First-principles data

thermal ALD of Ru on Ru(0001) from Ru(chd)(CO)3, then HI, then H2, doses: 10 Pa for 2 s then 100 Pa for 10 s then 100 Pa for 10 s, with 5 s purges, chd: 1,3-cyclohexadiene
functional: a mean-field microkinetic model on RPBE//rev-vdW-DF2 (worse than guessing on published processes)
remark: this model missed its lab check; the model has no sink for the precursor's carbon, so any that stays limits growth; unlimited, CVD-like growth from an endless supply of gas, with solid C favoured
net growth per cycle (GPC) of Ru at 400 °C: 6100 atoms/nm²